Simulation summary

| compound | space group | method | remark | magnetic moment per atom [Bohr magnetons per atom] |
|---|---|---|---|---|
| triclinic Y2Be2O5 | P-1 | r2SCAN | - | 0.0 |
| tetragonal LuNbOs2 | P4/mmm | r2SCAN | - | 0.0 |
| LiSi4C2N3 | C2221 | r2SCAN | - | 0.0 |
| orthorhombic HBO2 | Pna2_1 | r2SCAN+rVV10 | - | 0.0 |
| orthorhombic Cs2RbLu3O6 | Cmcm | HSE06 | - | 0.0 |
| orthorhombic UZr2O6 | Pmmn | r2SCAN+rVV10 | - | 0.0 |
| orthorhombic HoPt2Si | Pnma | PBE | 4f moments left out | 0.0 |
| triclinic LiTa3OsB5 | P-1 | PBE | - | 0.0 |
| rhombohedral KLaTi2O6 | R3 | r2SCAN | - | 0.0 |
| LiVO2 | Fd-3m | r2SCAN | - | 0.0 |
| tetragonal YFe4 | I4/mmm | PBE | - | 0.0 |
| orthorhombic TlAuTe | Pmma | r2SCAN+rVV10 | - | 0.0 |